Computed values

DFT-HSE06 predicts that fourfold vacancy in polar HfO2 at Δμ(O) = −4.15 eV has an E_relax for the first trapped electron of 1.36 eV and a BE of 0.000 eV.

VASP (PBEsol, Makov-Payne) gives the 4-fold vacancy in ZrO2 (Δμ(O) = −4 eV) an E_relax for the first trapped electron of 0.976 eV, an optical ionization energy of the first trapped electron of 2.40 eV, a U_eff of 0.334 eV and a BE of 0.000 eV.